Simulation summary

We ran RPBE//rev-vdW-DF2 on the surface reaction Ir(CH₂CHCH₂)₃(ads) + O(ads) → Ir(CH₂CHCH₂)₂(ads) + CH₂CH(CH₂)O(ads) on Ir(100) (remark: only an estimate, as no saddle converged) and found that its reaction barrier referenced to the separately adsorbed reactants is 0.20 eV.
We ran rev-vdW-DF2 on the reaction Al(CH3)3I* + ZrI3* → Al(CH3)2I* + Zr(CH3)I3* on Al-terminated D023-ZrAl3(110) (remark: this method missed its lab check; an adsorbate has partly split; the saddle is only one stage's, and another may be higher; the barrier may be too low, as DFT didn't follow the whole path; DFT didn't follow the whole path) and found that its reaction barrier referenced to the separately adsorbed reactants is 0.36 eV.